a-InGaZnO4, reaction In-O + H2S → In-SH + H-O of one molecule with one In-O bond, for a single typical 2.19 Å bond, target In 6-fold coordinated by O, leaving O 4-fold by In at 108°, 112° and 139° to the bond by PBE0-D3(BJ) on r²SCAN+rVV10 geometries (remark: barely checked against measurements; a learned potential made the glass; other bonds change too; probably about 0.2 eV too low, to judge by coupled cluster on molecules; the search is unsure in glasses with a metal; the attacked bond doesn't fully break) => ΔE‡ (relative to the separated gas molecule and glass) 2.52 eV, activation energy E_a from the lowest-energy pre-reaction state at the bond 0.31 eV
first-order saddle point on the gas-phase protolysis pathway from IrCl(CO)3 + H2O2 to Ir(OOH)(CO)3 + HCl, S = 0 pathway by ωB97X-D3(BJ) => imaginary frequency magnitude 56 1/cm, net charge of the first reactant fragment from Hirshfeld population analysis -0.03 e
H-terminated Ge(100)-(2×1) (one H per dimer atom), F atom (bonded to Ge of the surface; F-surface Ge 1.80 Å) of reacted XeF2 (split into Xe (with no bond to the surface) and 2 × F (on Ge)), adsorption density 0.78 nm⁻² by PBEsol ΔSCF on r²SCAN+rVV10 geometries (remark: its lab check passed, but had no case like this; other products may be lower) => BE(F 1s) relative to E_vac of the surface prior to adsorption (single-line experimental calibration) 688.60 eV
reaction PtO(MeCp)* → PtO* + (MeCp)* on Pt(111) by harmonic transition-state theory on RPBE//rev-vdW-DF2 (remark: the barrier may be far too high, as the path may not begin at the reactant's lowest pose) => log10 of the reverse rate coefficient in s⁻¹ per surface site at 300 °C, for unit coverages of the reacting species 4.2
amorphous In-Ga-Zn oxide (In:Ga:Zn = 2:1:2), O atom (of a hydroxyl; neighbours In at 2.16 Å (which has 5 O), In at 2.22 Å (5 O), Zn at 2.33 Å (5 O); H at 0.981 Å; 0.98 Å from the defect) at two interstitial H from a split H2 (charge 0; as one H on metal and a hydroxyl; the metals nearest to either H are Zn at 1.6 Å, In at 2.7 Å, In at 2.8 Å, Zn at 2.8 Å and In at 3.1 Å) by r2SCAN (remark: such values missed their lab check; a learned potential made the glass) => C_Q (e²qQ/h) of ¹⁷O -5.45 MHz, asymmetry parameter η of the electric field gradient tensor 0.54
BaF2(111) surface, reaction Ba* + 2 F* + H2(g) → Ba vacancy + BaHF(g) + HF(g) at a top Ba atom (originally bonded to 7 F), surface unit cell of 1.48 nm² by rev-vdW-DF2//r²SCAN+rVV10 (remark: r2SCAN+rVV10 missed its lab check on which materials etch) => overall reaction energy, normalized per atom removed 7.86 eV
(110) surface of AlAs, otherwise clean, reaction CH3* + H* → CH4(g) (recombinative desorption) at two top atoms that face each other across a trough (Al-CH3 and As-H), 1.36 nm² surface cell by r²SCAN+rVV10 => outward dipole change Δμ per cell (TS − initial surface) 0.15 e Å, outward dipole moment change Δμ per cell after the reaction step, relative to the surface before it, excluding any gas-phase product -0.02 e Å
(101)-oriented alpha-cristobalite SiO2 with 4.9 Q3 Si-OH surface sites per nm², band of the umbrella of CH3 bonded to O (3 modes per cell) at the reacting site after the step Hf-O-H* + Ti(OMe)4 → Hf-O-Ti(OMe)3* + MeOH (earlier: HfCl4 binds at O-H and loses Cl as HCl, then H2O replaces the grafted group's Cl with OH, releasing HCl (three times)), 1.6 nm² supercell by PBEsol (remark: such values missed their lab check in r2SCAN+rVV10; the product may have lower forms) => intensity-weighted band centre (harmonic) 1402 1/cm
rhodium at the Σ19 (116)[1-10] symmetric tilt boundary of body-centered cubic Mo, Γ = 1/0.61 atoms/nm² by r2SCAN (remark: only its sign was checked against measurements) => Rice-Wang strengthening energy per solute atom (positive = strengthening, negative = embrittling), solute in its most stable site on either fracture surface -0.16 eV, work of separation with solute minus that without, per area (solute at the most stable site of either fracture surface) -0.04 J m-2
La2O3(0001) (hexagonal, bare surface), reaction La* + Hacnac(g) → La(acnac)* + H* (on O) (acnac = 4-iminopent-2-en-2-olate) at a top La atom (originally bonded to 6 O), surface unit cell of 1.20 nm² by ωB97M-V//r²SCAN+rVV10 (remark: not checked against measurements) => reaction energy of the ligand uptake step -1.60 eV
shorted PbTiO3-based FeCAP (P4mm phase, (001) orientation) with Pt(001) electrodes, 17 cation planes thick, ending in TiO2, fcc Pt strained to fit the film, abrupt single-domain model, with Al in place of all the outermost cations at its top interface, polarized toward the top interface, at the interface that the polarization points away from by r²SCAN+rVV10 (remark: not checked against measurements) => interfacial O–Pt contact density (O in the film, Pt in the electrode) 13.3 per nm², shortest O(film)–Pt(electrode) distance 2.08 Å, average O(film)–Pt(electrode) bond length 2.08 Å, interfacial Ti–Pt contact density (Ti in the film, Pt in the electrode) 26.6 per nm², shortest Ti(film)–Pt(electrode) distance 3.02 Å, average Ti(film)–Pt(electrode) bond length 3.02 Å
the reaction AlCl3F* → AlCl2F* + Cl* on Al-terminated D023-ZrAl3(110) by optB88-vdW//rev-vdW-DF2 (remark: this method puts whole depositions too far uphill) => energy of reaction with all species adsorbed separately -0.45 eV